According to DFT (PBEsol), a neutral S vacancy (site 3 of 3) in Ba2UCu2S5 in #12 (30-atom cell) has a net spin moment of the cell of 6 μB and a largest spin moment on one atom of 1.776 μB.

According to r2SCAN meta-GGA, W substituting for Mn in a sheet of MgMn2O8 (1 in 6) has a net spin moment of the cell of 1 μB.

At the DFT (PBEsol) level, a substitutional Nb impurity at the vanadium site in trirutile Ta2VO6 (1 in 4) (remark: not the ground state) shows a net spin moment of the cell of 7.921 μB and a largest spin moment on one atom of 1.922 μB.

According to DFT (PBEsol), a substitutional In impurity at the Mn site in Sr2MnS2F2 in #115 (1 in 4) has a net spin moment of the cell of 4.074 μB and a largest spin moment on one atom of 3.871 μB.

According to r²SCAN+rVV10, a substitutional Fe impurity at the vanadium site in SrV2O5 in #59 (1 in 8) (remark: doubtful: the moment doesn't fit the electron count, so bands are partly filled on this k-mesh) has a net spin moment of the cell of 3.511 μB and a largest spin moment on one atom of 3.672 μB.

At the r2SCAN meta-GGA level, a substitutional Cu impurity at the Cd site in Cd3Zn4Se7 in #146 (1 in 6) (remark: doubtful: the moment doesn't fit the electron count, so bands are partly filled on this k-mesh) shows a net spin moment of the cell of 0.811 μB and a largest spin moment on one atom of 0.285 μB.

At the WC level, a substitutional W impurity at the Mg site in ilmenite-type magnesium metagermanate (1 in 8) (remark: doubtful: the moment doesn't fit the electron count, so bands are partly filled on this k-mesh) shows a net spin moment of the cell of 2.518 μB and a largest spin moment on one atom of 1.708 μB.

At the r2SCAN meta-GGA level, a neutral Al vacancy (site 1 of 4) in ordered Sc0.5Al0.5N in #6 (32-atom cell) (remark: doubtful) shows a net spin moment of the cell of 1 μB and a largest spin moment on one atom of 0.595 μB.